Simulation summary

HISS predicts that a film with its surfaces parallel to the (001) planes of Sr2SbBr (t_film ≈ 10 Å, surface ∥ parent {100}_cubic, outermost Sb → As) has a computed E_g^dir of 1.889 eV. hybrid DFT (HSE06) predicts that a (110)-oriented BaO6Br2 surface (space group C2/c, no. 15) (thickness t = 12.3 Å) has a computed E_g^dir of 6.005 eV. N12-SX gives a free-standing 2D crystal of MgSb2F8 (space group C2/m, no. 12) (2 layers thick) a computed E_g^dir of 6.474 eV. rMS-RPBEl gives Al2Ga2AsSb3 (space group Cm, no. 8) a computed E_g^dir of 0.604 eV. hybrid DFT (HSE06) gives a film with its surfaces parallel to the (010) planes of Al2GaN3 (t_film ≈ 14 Å, surface ∥ parent {110}_cubic, outermost Al → In) a computed E_g^dir of 2.572 eV. hybrid DFT (HSE06) gives the (11-20) surface of BaTa2O6 (space group P-31m) (8.0 Å film) a computed E_g^dir of 5.519 eV. In the lab, bulk BaTa2O6 (tetragonal, P4/mbm) shows a band gap of 3.8 eV. HISS gives a (100)-oriented SrLi2AsH surface (space group Cmcm, no. 63) (thickness t = 6.3 Å) a computed E_g^dir of 2.147 eV. r²SCAN+D3(BJ) gives In4Se3S (space group Pm) a computed E_g^dir of 0.922 eV.